First-principles data

We ran linear response in PBEsol on LiNb2S4 [P-3m1] and found that its electron-phonon coupling λ is 0.48.
When CaLa3H2 [R-3m] is calculated with linear response in PBEsol, the electron-phonon coupling λ is 0.97.
We ran linear response in PBEsol on W2MoTc [Fm-3m] and found that its electron-phonon coupling λ is 0.86.
When Nb2MoSi2 [P4/mbm] is calculated with linear response in r2SCAN, the electron-phonon coupling λ is 0.54.